Calculated properties

Within PBEsol, Gd3Cd7 in Cmmm is found to have a bulk modulus B0 of 61 GPa.

CrCu3 in #139 (on the lattice of CrAl3) was studied in PET-OMat-S (machine-learned potential), where its bulk modulus B0 equals 62 GPa.

Within SevenNet-l3i5 (machine-learned potential), Mn5Fe2Ni7 in #123 (remark: doubtful: the cell is unstable against strain in DFT) is found to have a bulk modulus B0 of 186 GPa.

Within PET-OMat-S (machine-learned potential), Ag2HgGeSeTe3 in #40 is found to have a bulk modulus B0 of 38 GPa.

Within PBEsol, CdSb2 in #164 is found to have a bulk modulus B0 of 51 GPa.

Within MACE-MPA-0 (machine-learned potential), SrTiH4 in R-3m is found to have a bulk modulus B0 of 58 GPa.

ZrCu6Al in #123 (on the lattice of ZrPt6Al) was studied in MACE-MPA-0 (machine-learned potential), where its bulk modulus B0 equals 59 GPa.

Within MACE-MPA-0 (machine-learned potential), CrPd2Ag6 in #12 is found to have a bulk modulus B0 of 99 GPa.

Within r2SCAN, FrAg2CuS2 in #12 is found to have a bulk modulus B0 of 12 GPa.

Within PBEsol, Nb4Mn4Ni4Zn3Ga in #215 is found to have a bulk modulus B0 of 206 GPa.

Within SG4, YScSe in #129 is found to have a bulk modulus B0 of 80 GPa.

Within r2SCAN, Ti2MnIr2NiAl2 in #115 is found to have a bulk modulus B0 of 220 GPa.

K2YBiS4 in #10 was studied in PBEsol, where its bulk modulus B0 equals 45 GPa.

CaAg2 in #191 was studied in PBEsol+D3(BJ) (remark: doubtful: it relaxed to a cell whose proportions differ from the given one's by over 8%), where its bulk modulus B0 equals 62 GPa.

RbCdBiBr6 in #149 was studied in r2SCAN, where its bulk modulus B0 equals 13 GPa.

Within LC-ωPBE, Ti2RuNiBi2 in #122 (on the lattice of Zr2RuNiBi2) is found to have a bulk modulus B0 of 105 GPa.